Calculated properties

Compound & Space group & System & measured & Functional & Remark & Result \\
\hline
PoCl & C2/m, monoclinic & (001) in-plane biaxial strain of +2.25%, no out-of-plane cell relaxation & - & HSE06+D3(BJ) & - & calculated smallest direct gap 1.000 eV \\
K$_{2}$SnHfSe$_{4}$ & P2/m, monoclinic & sheared by +3.38% between the [100] and [010] axes & - & hybrid DFT (HSE06) & - & calculated smallest direct gap 0.786 eV \\
Al$_{4}$P$_{3}$As & R3m, rhombohedral & - & - & RS-DDH & - & calculated smallest direct gap 3.064 eV \\
Ba$_{4}$Hf$_{3}$ZrO$_{12}$ & P4/mmm, tetragonal & - & - & hybrid DFT (HSE06) & - & calculated smallest direct gap 5.047 eV \\
zinc metagermanate & Amm2, orthorhombic & - & - & DFT (LDA) & - & calculated smallest direct gap 1.280 eV \\
6R-lead iodide & R$\bar{3}$m, rhombohedral & - & PbI2 (P-3m1): band gap 2.3 eV & DSH & - & calculated smallest direct gap 3.376 eV \\
MgHg$_{2}$Cl$_{6}$ & C2/m, monoclinic & - & - & RS-DDH & - & calculated smallest direct gap 4.691 eV \\
ZrPt$_{2}$Se$_{5}$Te & Cm, monoclinic & - & - & GW (G0W0@r2SCAN) & - & calculated smallest direct gap 1.158 eV \\
PbHg$_{3}$TeSe$_{3}$ & Cm, monoclinic & - & - & r2SCANh & - & calculated smallest direct gap 1.574 eV \\
InAl2N3 & Imm2 & +1% biaxial strain in the (010) plane, other dimensions held & - & HSEsol & - & calculated smallest direct gap 2.880 eV \\
Ga$_{3}$Al$_{5}$As$_{8}$ & R3m, rhombohedral & same cell size and shape as Ga$_{3}$Al$_{5}$P$_{8}$ & - & r2SCAN0+SOC & - & calculated smallest direct gap 3.355 eV \\
InGa$_{3}$P$_{4}$ & P3m1, trigonal & - & - & HSE12 & - & calculated smallest direct gap 1.998 eV \\
CsClF$_{6}$ & R$\bar{3}$, rhombohedral & (0001) in-plane biaxial strain of +1.6%, no out-of-plane cell relaxation & - & DD-RSH-CAM+SOC & - & calculated smallest direct gap 7.107 eV \\
PtCl2Br2 & P2/m & - & - & HSE06+D3(BJ) & doubtful & calculated smallest direct gap 1.910 eV \\
CuAu-ordered GaAlAs$_{2}$ & P$\bar{4}$m2, tetragonal & pressurized to 4 GPa & - & hybrid DFT (HSE06) & - & calculated smallest direct gap 2.089 eV \\
BaScSiF & P4/nmm, tetragonal & (100) in-plane biaxial strain of +1.5%, no out-of-plane cell relaxation & - & hybrid DFT (HSE06) & - & calculated smallest direct gap 1.407 eV; E$_{strained}$ − E$_{unstrained}$ 3.507 meV/atom; average in-plane stress (tensile positive) 1.440 GPa \\